* Rb2AgVSe4 in Fddd, orthorhombic, (100) facet, d_slab = 4.4 Å: r2SCAN+rVV10 CBM depth below vacuum 3.91 eV
* BaGa2Ge2 in Cmcm, orthorhombic: PET-MAD-S 1.6 (machine-learned potential) (remark: without LO-TO splitting) highest phonon wavenumber at q = 0 (without LO–TO splitting) 242 cm^-1
* Sc4AgAl3 in Pmmm, orthorhombic, neutral Al_{Sc} defect (next to 4 Ag and 4 Al), 32-site supercell, all Δμ = 0 relative to the elemental phases: r2SCAN meta-GGA E_f 0.67 eV
* Cd2GeAs4 in Pnma, orthorhombic, Li_{As} defect (4-fold site), 1 out of 16: MACE-MPA-0 (machine-learned potential) ΔE_sub 0.40 eV
* MgCd2HgTe4 in R3m, rhombohedral, (11-20) facet, d_slab = 9.2 Å: HSE06 hybrid DFT mean nearest-neighbor separation 2.770 Å, z_max − z_min of the slab's atomic positions 7.490 Å, separation of the closest pair of atoms 2.741 Å
* RhPd3Ge4 in Pm, monoclinic: HSEsol D(E) averaged from about 0.4 eV below to about 0.4 eV above EF 0.217 states/eV per atom
* ordered WS1.5Se0.5 in Pc, monoclinic: HSE06+D3 average spacing between neighboring layers 6.397 Å
* ScPtGe in Pnma, orthorhombic, Au_{Pt} defect, 1 out of 8: DFT (PBEsol) ΔE_sub 1.01 eV
* In5Ga2P5As2 in Cm, neutral As vacancy (next to 3 Ga and 1 In), 42-atom cell: r2SCAN+D3(BJ)-ATM calculated E_LUMO − E_HOMO 0.000 eV
* Ti2MoS6, sheet: DFT (PBEsol) formation enthalpy -1.06 eV/atom
* Zr2NiPt in Pmc21: MACE-MPA-0 (machine-learned potential) VRH shear modulus G 39.90 GPa, Young's modulus (Voigt–Reuss–Hill average) 109.1 GPa, highest Gamma-point phonon wavenumber of the calculated cell 180.2 cm^-1, Poisson's ratio (Hill) 0.367, longitudinal sound speed in the polycrystalline material 4.377 km/s, isotropic aggregate VS 2.004 km/s
* Ba3ZrFe2O9 in P-3m1, trigonal, Ca_{Ba} defect (site 2 of 2), 1 out of 9: r2SCAN+rVV10 net μ_spin per cell 24 Bohr magnetons
* Ta3Nb2Au in P4/mmm, tetragonal, neutral Nb_{Ta} defect (next to 4 Au, 4 Nb and 6 Ta), simulation box of 24 atoms: mTASK D(E) averaged from about 0.4 eV below to about 0.4 eV above EF 0.854 states/eV per atom
* Ba2WO5 in Pnma, orthorhombic, Mn_{W} defect, 1 out of 4: r2SCAN+rVV10 (remark: doubtful: it includes the strain energy of another functional's geometry) ΔE_sub 5.41 eV
* LaIrRhSnP in P4/nmm, tetragonal: DFT (PBEsol) bulk modulus B0 158 GPa
* Sc2S2Se in Immm, orthorhombic, P_{Se} defect, 1 out of 7: r2SCAN meta-GGA (remark: doubtful) maximum spin magnetic moment on a single atom 0.560 Bohr magnetons
* TaNbWMo in P4mm, tetragonal, (110) facet, d_slab = 9.0 Å: r2SCAN meta-GGA work function Φ 4.67 eV
* TiTa2Ru4Al in R-3m, rhombohedral, (11-20) facet, d_slab = 4.3 Å: PET-MAD-S 1.6 (machine-learned potential) surface energy σ 2.50 J m-2
* BaMgAu2Zn2 in P-3m1, trigonal, (10-10) facet, d_slab = 15.6 Å: HSE06 hybrid DFT D(E) averaged from about 0.2 eV below to about 0.2 eV above EF 0.381 states/eV per atom
* ordered PbS0.4Se0.6 in C2/m, monoclinic, neutral Pb_{S} defect, simulation box of 30 atoms: r2SCAN meta-GGA mean radial shift ⟨Δr⟩ of the defect's first neighbours (negative if inward) 0.124 Å, maximum change in position of a host atom 0.154 Å
* Sc3Zr2N4 in R-3m, rhombohedral, (10-11) facet, d_slab = 5.5 Å: DFT (PBEsol) D(E) averaged from about 0.2 eV below to about 0.2 eV above EF 0.759 states/eV per atom
* ordered Sc0.5Al0.5N in P4mm, tetragonal, neutral v_{Al} defect (site 2 of 3), 48-site supercell, all Δμ = 0 relative to the elemental phases: DFT (PBEsol) (remark: doubtful) E_f 7.62 eV
* B2PSb in R3m, rhombohedral: r2SCAN meta-GGA lattice constant a 3.469 Å, unit cell dimension c 17.08 Å
* ScTaAl4 in F-43m, cubic: r2SCAN meta-GGA D(E) averaged from about 0.4 eV below to about 0.4 eV above EF 0.272 states/eV per atom